Q: What does PBEsol on HSE06 bands give for electron transport in rhombohedral FOY (remark: Along at least one direction, the mobility isn't converged; The power factor isn't converged with the carriers' mesh of wavevectors)?
A: The a-axis drift mobility (300 K) is 14 cm2/V·s and the μ_drift (∥ c, 300 K) is 0.058 cm2/V·s.

Task: estimate the PBEsol on HSE06 bands result for electron transport in chalcopyrite AgAlS₂ [I4̄2d, No. 122].
Answer: a-axis drift mobility (300 K) 320 cm2/V·s and μ_drift (∥ c, 300 K) 340 cm2/V·s

Task: estimate the PBEsol on HSE06 bands result for electron transport in B4 MgSe.
Answer: carrier drift mobility (300 K) 300 cm2/V·s, weighted carrier mobility at 300 K 29 cm2/V·s, diffusivity D (T = 300 K) 7.8 cm²/s, transport lifetime τtr at 300 K 37 fs, acoustic phonon contribution to resistivity (to the nearest 5%) 15 and m*_cond(300 K) 0.22 m0

Task: estimate the PBEsol on HSE06 bands+SOC result for p-type carriers in γ-InSe [R3m, No. 160].
Answer: carrier drift mobility (300 K) 150 cm2/V·s, weighted carrier mobility at 300 K 67 cm2/V·s, diffusivity D (T = 300 K) 3.9 cm²/s, transport lifetime τtr at 300 K 29 fs, acoustic phonon contribution to resistivity (to the nearest 5%) 15 and m*_cond(300 K) 0.33 m0